DFT results

1. amorphous InZnO_x (In/Zn = 5/1), In atom (bonded to 6 O; 3.75 Å from the defect) at interstitial H (charge +1; as a hydroxyl; nearest metals Zn at 2.5 Å, Zn at 2.5 Å, In at 2.7 Å, In at 2.7 Å and In at 2.8 Å): LAK on r2SCAN geometries (remark: such values missed their lab check, which had only other elements; a learned potential made the glass) QCC C_Q for In-115 162 MHz
2. a-InGaZnO (In:Ga:Zn = 2:3:1), In atom (bonded to 6 O at 2.08 to 2.55 Å), undefected host, quenched structure no. 3: HSE06 on r2SCAN geometries (remark: such values missed their lab check, which had only other elements; a learned potential made the glass) QCC C_Q for In-115 127 MHz
3. amorphous In-Ga-Zn oxide (In:Ga:Zn = 3:2:1), In atom (with a share of the trapped electrons; neighbours O at 2.16, 2.20, 2.24, 2.32 and 2.55 Å; nearest metal In at 2.94 Å; 1.67 Å from the defect) at an O vacancy with one H 2.4 Å away (charge -1; as H on metal; the missing O was bonded to 1 In, 1 Ga and 2 Zn; the metals nearest to the vacant site are In at 1.7 Å, In at 1.9 Å, Ga at 2.5 Å, In at 2.5 Å and In at 3.4 Å): r2SCAN (remark: such values missed their lab check, which had only other elements; a learned potential made the glass; it may ionize in a larger cell; metals trap two of the electrons, and in HSE06 such forms are almost never as stable as charge +1) QCC C_Q for In-115 154 MHz, η (EFG) 0.71
4. a-InGaZnO (In:Ga:Zn = 10:1:1), In atom (bonded to 5 O; 2.76 Å from the defect) at interstitial H (charge -1; as H on metal; nearest metals In at 1.8 Å, In at 2.8 Å, Zn at 2.9 Å, Ga at 3.2 Å and In at 3.2 Å): LAK on r2SCAN geometries (remark: such values missed their lab check, which had only other elements; a learned potential made the glass; usually not the lowest form at this charge; includes a lasting rearrangement of the glass) QCC C_Q for In-115 244 MHz
5. amorphous InGaO_x (In/Ga = 2/1), In atom (bonded to 6 O at 2.14 to 2.32 Å), undefected host, quenched structure no. 5: r2SCAN (remark: such values missed their lab check, which had only other elements; a learned potential made the glass; the sign means little, as η is near 1) QCC C_Q for In-115 84 MHz, η (EFG) 0.96
6. amorphous InZnO_x (In/Zn = 2/1), In atom (bonded to 6 O; 3.99 Å from the defect) at an O vacancy (charge 0; the missing O was bonded to 3 In; nearest metals In at 1.9 Å, In at 2.0 Å, In at 2.5 Å, Zn at 3.0 Å and Zn at 3.1 Å): r2SCAN (remark: such values missed their lab check, which had only other elements; a learned potential made the glass) QCC C_Q for In-115 -223 MHz, η (EFG) 0.41
7. a-InGaZnO (In:Ga:Zn = 3:1:1), In atom (bonded to 4 O and 1 H; to 5 O without the defect; 2.02 Å from the defect) at an O vacancy holding two H (charge +2; as one H on metal and a hydroxyl; the missing O was bonded to 2 In and 1 Ga; nearest metals Ga at 1.7 Å, In at 2.3 Å, In at 2.9 Å, In at 3.3 Å and Zn at 3.4 Å): LAK on r2SCAN geometries (remark: such values missed their lab check, which had only other elements; a learned potential made the glass; includes a lasting rearrangement of the glass) QCC C_Q for In-115 -312 MHz